Calculated properties

amorphous Ga-Zn oxide (Ga:Zn = 5:1), Ga atom (bonded to 4 O; 3.75 Å from the defect) at interstitial H (charge -1; as a hydroxyl; nearest metals Ga at 2.3 Å, Zn at 2.4 Å, Ga at 2.6 Å, Ga at 3.1 Å and Zn at 3.2 Å); r2SCAN (remark: such values missed their lab check; a learned potential made the glass; metals trap two of the electrons); quadrupole interaction constant C_Q of the ⁷¹Ga nucleus: -17.4 MHz; EFG asymmetry parameter η: 0.53
amorphous Ga2O3, Ga atom (bonded to 6 O at 1.87 to 2.07 Å), quenched structure 6, no defects; r2SCAN (remark: such values missed their lab check; a learned potential made the glass); quadrupole interaction constant C_Q of the ⁷¹Ga nucleus: -11.4 MHz; EFG asymmetry parameter η: 0.29